First-principles data

[r²SCAN] HfZrSe2 [P-6m2]: average volume per atom = 19.7 Å³ per atom
[r²SCAN] tetragonal TaInPtO6 [P42nm]: average volume per atom = 11.8 Å³ per atom
[r2SCAN+rVV10] Li3PbBi3ZnCl16 [P2]: max. AOFM for longitudinal acoustic waves = 32.54 10⁻¹⁵ s³/kg, maximum Brillouin figure of merit n⁷p²/(ρv) = 516.8 10⁻⁹ m² s/kg, dn_avg/dP = 25.63 10⁻³ per GPa, max. stress optical coefficient (SOC) = 35 per TPa
[self-consistent phonons (a learned potential corrected by r2SCAN, on DFT's structure as the potential relaxed it when warm)] GeSi8 [P21/m], temperature: 300: static ω_min in the supercell (SCPH, r2SCAN-corrected ML potential, T = 300 K) = 44 cm-1, static frequency of the softest cell-doubling mode at 300 K (SCPH, r2SCAN-corrected potential) = 44 cm-1, static-limit frequency of the softest q = 0 optical phonon at 300 K from SCPH with a machine-learned force field corrected to r²SCAN = 66 cm-1, static frequency of the softest zone-centre optic mode, when that mode is polar, from SCPH at 300 K using an r²SCAN-corrected interatomic potential = 66 cm-1, anharmonicity measure σ at 300 K from SCPH with an r2SCAN-corrected potential = 0.16, SCPH volume V at T = 300 K with an interatomic potential corrected to the r2SCAN level = 21.05 Å³ per atom